DFT (PBE) gives α-Zr in P63/mmc a density of states within about 0.2 eV of the Fermi energy of 1.016 states/eV per atom.

PBE+D3(BJ) predicts that trigonal niobium dioxide (NbO$_2$) in P$\bar{3}$m1, no. 164 has a density of states within about 0.2 eV of the Fermi energy of 0.934 states/eV per atom and an average electron speed at the Fermi level of 2.357 10⁵ m/s.

DFT (PBE) gives cubic ruthenium (Ru) in Fm$\bar{3}$m, no. 225 a density of states within about 0.2 eV of the Fermi energy of 1.114 states/eV per atom, an average electron speed at the Fermi level of 6.648 10⁵ m/s, a Voigt–Reuss–Hill shear modulus of 182.6 GPa, a polycrystalline Young's modulus (Hill) of 457.5 GPa, an elastic stiffness coefficient c$_{11}$ of 469.1 GPa and an elastic stiffness coefficient c$_{12}$ of 227.2 GPa. Experiment gives Ru (P63/mmc) a Young's modulus of 414 GPa (annealed). Experiment gives Ru (hcp, P63/mmc) a shear modulus of 173 GPa (298 K, annealed).

r2SCAN meta-GGA predicts that orthorhombic TaNbRu$_5$Co in Pmm2, no. 25 has a density of states within about 0.2 eV of the Fermi energy of 1.025 states/eV per atom, a spin polarisation near the Fermi level of -15.88 % and a largest on-site spin moment of 1.376 Bohr magnetons.

DFT (PBEsol) gives monoclinic In$_4$N$_2$PSb in Cm, no. 8 a density of states within about 0.2 eV of the Fermi energy of 0.208 states/eV per atom.

LAK predicts that cubic CoNiAl in F$\bar{4}$3m, no. 216 has a density of states within about 0.2 eV of the Fermi energy of 1.204 states/eV per atom, an average electron speed at the Fermi level of 2.570 10⁵ m/s, a spin polarisation near the Fermi level of -69.16 % and a largest on-site spin moment of 2.017 Bohr magnetons.

DFT (PBEsol) predicts that MnSnSe3 in R3 has a density of states within about 0.2 eV of the Fermi energy of 0.409 states/eV per atom, a spin polarisation near the Fermi level of 10.43 % and a largest on-site spin moment of 3.878 Bohr magnetons.

DFT (PBEsol) predicts that hcp osmium (+3% biaxial strain in the (11-20) plane) has a density of states within about 0.2 eV of the Fermi energy of 0.644 states/eV per atom, an average electron speed at the Fermi level of 7.497 10⁵ m/s, an E(ε) − E(0) of 69.16 meV per atom and an average in-plane stress (tensile positive) of 25.06 GPa.

DFT (PBEsol) predicts that Ti4AlC2Bi in P-6m2 (on the lattice of Ti4AlC2Sb) has a density of states within about 0.2 eV of the Fermi energy of 0.418 states/eV per atom.

DFT-LDA predicts that orthorhombic manganese molybdate (MnMoO$_4$) in Cmmm, no. 65 (+1% biaxial strain in the (010) plane, other dimensions held) has a density of states within about 0.2 eV of the Fermi energy of 0.519 states/eV per atom, a spin polarisation near the Fermi level of -46.63 %, a largest on-site spin moment of 2.171 Bohr magnetons, an E(ε) − E(0) of 3.979 meV per atom and an average in-plane stress (tensile positive) of 6.962 GPa.

DFT (PBEsol) predicts that GaAlBi2 in P3m1 (-4.5% uniaxial strain along [0001]) has a density of states within about 0.2 eV of the Fermi energy of 0.069 states/eV per atom, an E(ε) − E(0) of 16.16 meV per atom and a uniaxial tensile stress (negative in compression) of -3.609 GPa.

DFT (PBE) predicts that LiAgZn2 in Fm-3m has a density of states within about 0.2 eV of the Fermi energy of 0.256 states/eV per atom and an average electron speed at the Fermi level of 12.59 10⁵ m/s.

DFT (PBE) gives a two-dimensional crystal of aluminum antimonide (AlSb) a density of states within about 0.2 eV of the Fermi energy of 0.469 states/eV per atom.

DFT (PBE) gives TaZrV2Si4 in Pmm2 a density of states within about 0.2 eV of the Fermi energy of 0.685 states/eV per atom.

DFT (PBE) predicts that delta-ZrH2 in Fm-3m has a density of states within about 0.2 eV of the Fermi energy of 0.467 states/eV per atom and an average electron speed at the Fermi level of 2.565 10⁵ m/s.

DFT-LDA predicts that rhombohedral TiNb$_4$C$_2$N$_3$ in R$\bar{3}$m, no. 166 (at 5 GPa) has a density of states within about 0.2 eV of the Fermi energy of 0.388 states/eV per atom.

DFT (PBE) predicts that L1₁-ordered PtCu (+2% uniaxial strain along [0001], other dimensions held) has a density of states within about 0.2 eV of the Fermi energy of 0.435 states/eV per atom, an average electron speed at the Fermi level of 7.400 10⁵ m/s, an E(ε) − E(0) of 4.734 meV per atom and a uniaxial tensile stress (negative in compression) of 5.636 GPa.

DFT (PBE) gives CrFeAs2 in P-3m1 (+1.5% biaxial strain in the (0001) plane, other dimensions held) a density of states within about 0.2 eV of the Fermi energy of 0.686 states/eV per atom, an average electron speed at the Fermi level of 3.253 10⁵ m/s, a spin polarisation near the Fermi level of 47.08 %, a largest on-site spin moment of 2.461 Bohr magnetons, an E(ε) − E(0) of 5.724 meV per atom and an average in-plane stress (tensile positive) of 4.214 GPa.

rev-vdW-DF2 predicts that Pt4Pd in R-3m (+1.6% biaxial strain in the (0001) plane) has a density of states within about 0.2 eV of the Fermi energy of 1.878 states/eV per atom.

r2SCAN meta-GGA predicts that cubic Sc$_3$PbC in Pm$\bar{3}$m, no. 221 has a density of states within about 0.2 eV of the Fermi energy of 0.499 states/eV per atom, a Voigt–Reuss–Hill shear modulus of 82.42 GPa, a polycrystalline Young's modulus (Hill) of 195.2 GPa, an elastic stiffness coefficient c$_{11}$ of 221.8 GPa, an elastic stiffness coefficient c$_{12}$ of 43.40 GPa and an elastic stiffness coefficient c$_{44}$ of 78.17 GPa.

DFT (PBEsol) predicts that tetragonal In$_2$NAs in P$\bar{4}$m2, no. 115 has a density of states within about 0.2 eV of the Fermi energy of 0.160 states/eV per atom and an average electron speed at the Fermi level of 2.956 10⁵ m/s.

DFT-LDA gives tetragonal iron selenide (FeSe) in P4/nmm, no. 129 (remark: doubtful) a density of states within about 0.2 eV of the Fermi energy of 0.755 states/eV per atom and an average electron speed at the Fermi level of 2.518 10⁵ m/s.

DFT (PBEsol) gives Fe6GeSi in P4/mmm a density of states within about 0.2 eV of the Fermi energy of 0.809 states/eV per atom, a spin polarisation near the Fermi level of -60.47 % and a largest on-site spin moment of 2.103 Bohr magnetons.

r2SCAN meta-GGA gives tetragonal RhPtPb$_4$ in I422, no. 97 (+2.25% shear strain between [001] and [110]) a density of states within about 0.2 eV of the Fermi energy of 0.536 states/eV per atom.

DFT-LDA predicts that trigonal WReSe$_3$Te in P3m1, no. 156 (at 6 GPa) has a density of states within about 0.2 eV of the Fermi energy of 0.571 states/eV per atom.

r2SCAN meta-GGA gives hexagonal MgCuO2 in P-6m2, no. 187 a density of states within about 0.2 eV of the Fermi energy of 0.449 states/eV per atom and an average electron speed at the Fermi level of 2.936 10⁵ m/s.

DFT (PBE) gives B2 YZn in Pm$\bar{3}$m, no. 221 (+2% biaxial strain in the (111) plane, other dimensions held) a density of states within about 0.2 eV of the Fermi energy of 1.133 states/eV per atom, an average electron speed at the Fermi level of 3.087 10⁵ m/s, an E(ε) − E(0) of 7.957 meV per atom and an average in-plane stress (tensile positive) of 2.708 GPa.

DFT (PBE) gives Hg2SSe in R-3m a density of states within about 0.2 eV of the Fermi energy of 0.479 states/eV per atom and an average electron speed at the Fermi level of 4.919 10⁵ m/s.

DFT (PBE) predicts that WMoGe2Si2 in P4/mmm has a density of states within about 0.2 eV of the Fermi energy of 0.142 states/eV per atom.

DFT (PBEsol) gives rhombohedral ZrW$_3$TiC$_5$ in R3m, no. 160 (+2.4% biaxial strain in the (0001) plane) a density of states within about 0.2 eV of the Fermi energy of 0.400 states/eV per atom and an average in-plane stress (tensile positive) of 12.02 GPa.

DFT (PBE) predicts that germanium-II has a density of states within about 0.2 eV of the Fermi energy of 0.410 states/eV per atom and an average electron speed at the Fermi level of 13.15 10⁵ m/s.

DFT (PBEsol) gives orthorhombic MnFe$_2$Co$_2$ in Fmmm, no. 69 (remark: doubtful) a density of states within about 0.2 eV of the Fermi energy of 1.272 states/eV per atom.